Computed values

Task: estimate the r2SCAN+rVV10 result for K2Li2Ba4Ag4Po3Te9 (P1).
Answer: ρ 6.28 g/cc, energy relative to competing phases -7 meV atom⁻¹ and E_coh per atom 3.44 eV per atom

Q: What does DFT-r2SCAN give for Pt13As2S24 (C2/m, No. 12)?
A: The ρ is 7.26 g/cc, the energy relative to competing phases is 18 meV atom⁻¹ and the E_coh per atom is 4.30 eV per atom.

Q: What does DFT-r2SCAN give for BaHo2PdO5 (P4/mbm)?
A: The ρ is 8.85 g/cc.

Q: What does DFT-r2SCAN give for body-centered cubic wolfram?
A: The ρ is 19.19 g/cc, the energy relative to competing phases is -1 meV atom⁻¹, the E_coh per atom is 7.97 eV per atom and the density of states at the Fermi energy is 0.38 per eV per atom.
In experiments on W (Im-3m), the density is 19.3 g/cm³ (bcc, wire) and the cohesive energy is 203 kcal/mol (heat of sublimation).

Q: What does DFT-r2SCAN give for Tl2Pb2O3 (P2_1/c, No. 14)?
A: The ρ is 9.34 g/cc, the energy relative to competing phases is 76 meV atom⁻¹ and the E_coh per atom is 3.54 eV per atom.

Q: What does DFT-r2SCAN give for RbBa2HfO4F (I4/mcm, No. 140)?
A: The ρ is 6.02 g/cc, the energy relative to competing phases is 138 meV atom⁻¹ and the E_coh per atom is 5.77 eV per atom.

Task: estimate the DFT-r2SCAN result for YWO3N (P4_1, No. 76).
Answer: ρ 7.37 g/cc, energy relative to competing phases 51 meV atom⁻¹ and E_coh per atom 6.79 eV per atom

Task: estimate the DFT-r2SCAN result for NaLaAlSbO6 (R3, No. 146).
Answer: ρ 5.96 g/cc, energy relative to competing phases 51 meV atom⁻¹ and E_coh per atom 5.47 eV per atom